Computed values

Within PBEsol, V3Mn3Sn2 in P-6m2 (-0.8% biaxial strain in the (0001) plane) is found to have a lattice strain Δd/d_0 of the (0001) planes of 0.723 %.